First-principles data

ωB97M-V//ωB97X-D3(BJ) predicts that the fragmentation pathway [NbOF2]⁺ → NbF2 + [O]⁺ (gas phase) (remark: not checked against measurements) has a dissociation energy D_0 of 12.08 eV. r2SCAN+rVV10 on rev-vdW-DF2 geometries gives an ordered monolayer of the phosphonic acid C8H19O3P (R-PO(OH)2 → RPO3H* + ½ H2, R = octyl) on bare Au(111) (3.92 molecules per nm², 2 per cell) (remark: not checked against measurements; without the herringbone reconstruction) an energy of reaction per attached molecule starting from the unfunctionalised substrate and the gas (negative if downhill) of -1.14 eV and a Φ_bare of 5.30 eV.